Simulation summary

AlPd₂LaMg (I4̄m2, tetragonal) by HSEsol → lowest zone-center optical phonon frequency (negative if imaginary) 86.76 cm-1